Calculated properties

Ge5Si3 in R3m, +2.4% uniaxial strain along [11-20]
functional: DFT (r2SCAN)
remark: without LO-TO splitting
highest Γ-point phonon frequency: 408 cm-1

AuSbS2 in P-1
functional: DFT (r2SCAN)
E_form: -0.19 eV/atom

AlGaSc2N4 in P2/m, #10, under uniaxial strain of +2% in the [100] direction, other dimensions fixed
functional: DFT-PBEsol
computed min. direct gap: 1.141 eV

HfAlC2 in P4/mmm
functional: DFT (LDA)
density of states N(E) averaged over approximately EF ± 0.2 eV: 0.599 states/eV per atom
average Fermi velocity: 4.356 10⁵ m/s

Ti2WMoS2Se6 in Pmm2, -2% biaxial strain in the (010) plane
functional: DFT (r2SCAN)
density of states N(E) averaged over approximately EF ± 0.4 eV: 0.472 states/eV per atom

CuYTeS in Cm, #8
functional: DFT-PBEsol
bulk elastic modulus: 70 GPa

ZnPtBa in P-6m2, #187
functional: BLYP
C13: 33.72 GPa
C33: 72.30 GPa
C44: 23.08 GPa
Hill-averaged Poisson ratio: 0.319
polycrystalline longitudinal sound velocity: 3.251 km s⁻¹
transverse wave speed cT in a polycrystalline solid: 1.675 km s⁻¹

Sr3Cu2Mg2P4 in P-3m1
functional: DFT (LDA)
V/N: 20.6 A^3/atom

Sn2LiCl5 in P1, #1
functional: GW (G₀W₀@r2SCAN)
computed min. direct gap: 4.261 eV

Y2Rh3Cu in R-3m
functional: MACE-MPA-0 (machine-learned potential)
shear modulus (VRH average): 39.78 GPa
Hill-averaged Young's modulus: 107.8 GPa
C11: 193.5 GPa
C12: 105.2 GPa
C13: 85.70 GPa
C33: 182.3 GPa

GdScO2 in R-3m, at 8 GPa
functional: DFT (r2SCAN)
max. atomic spin moment ms: 6.910 Bohr magnetons

SnCsH in Ama2, #40, sheared by +1.5% between the [010] and [100] axes
functional: DFT (LDA)
strain energy: 0.054 meV/atom
shear stress: 0.040 GPa

HfIn2ZnO6 in R3, #146, fixed ZnIn2GeO6 cell
functional: hybrid DFT (HSE06)
computed Eg: 4.14 eV

RhMgKCl6 in P312, #149
functional: PET-OMAD-S (machine-learned potential)
shear modulus (VRH average): 9.29 GPa
Hill-averaged Young's modulus: 24.37 GPa
C11: 43.96 GPa
C12: 18.72 GPa
C13: 13.66 GPa
C33: 24.69 GPa

CuAuMg2 in Fm-3m, #225
functional: EAM (force field)
V/N: 18.3 A^3/atom

sphalerite (ZnS), under uniaxial strain of +3% in the [110] direction, other dimensions fixed
functional: DFT (r2SCAN)
computed Eg: 2.51 eV
experimental value: unstrained ZnS (zinc blende, F-43m): band gap 3.68 eV (direct, bulk)